First-principles data

At the r2SCAN+rVV10 level, BiSb3Te6 in R-3m shows a net spin moment of 0.00 μB per atom.